Calculated properties

KOsOCl₄ (C2/m, #12), uniaxial [010] strain of -0.8% | rev-vdW-DF2 | magnetic moment per atom: 0.12 μB per atom
NpSn₃ (P4/mmm, #123), ε_biax = +1% in the (100) plane | HSE06 | magnetic moment per atom: 0.00 μB per atom
Co₃CuAl₄ (Pmmm, #47) | vdW-DF-cx | magnetic moment per atom: 0.07 μB per atom
Ta₃NbFe₄Co₄Ga₄ (P-43m, #215), ε_biax = +1.5% in the (111) plane | r2SCAN | magnetic moment per atom: 0.26 μB per atom
LaCoNb₂O₇Cl (P4/mmm, #123) | PBEsol | magnetic moment per atom: 0.25 μB per atom
FeCo₄Pt (P6/mmm, #191), [0001], [11-20] shear strain component = +3% | r2SCAN | magnetic moment per atom: 1.80 μB per atom
Co₂BiO₆ (P-31m, #162) | r2SCAN | magnetic moment per atom: 0.15 μB per atom
Mn2SeTe (Pmmn), +3% biaxial strain in the (001) plane, other dimensions held | r2SCAN (remark: not the ground state) | magnetic moment per atom: 2.50 μB per atom
YUO₄ (P4/mmm, #123), ε_biax = +2.4% in the (001) plane | HSE06 | magnetic moment per atom: 0.17 μB per atom
CrRhPd₆ (P4/mmm, #123), ε_biax = -2% in the (110) plane | PBEsol (remark: doubtful) | magnetic moment per atom: 0.00 μB per atom
TaNb2TiCo8 (P3m1) | AM05 | magnetic moment per atom: 0.40 μB per atom
ScBi₂FeO₆ (R-3, #148) | r2SCAN | magnetic moment per atom: 0.50 μB per atom